Computed values

clean (110) surface of tungsten, MoOCl4 adsorbed on a full inhibitor layer of 3-hexyne (bound by hexyne → C6H9* + ½ H2; 3.4 per nm²), lateral cell area: 1.48 nm² / optB88-vdW//r²SCAN+rVV10 (remark: not checked against measurements; the adsorbed precursor is ionized, so this holds only at about one per cell) / molecular adsorption energy (negative if bound): -1.65 eV